CeNi5 in P6/mmm (at 12 GPa, started as Imm2) was studied in MACE-MPA-0 (machine-learned potential), where its enthalpy relative to the P6/mmm structure equals 0.000 meV/atom.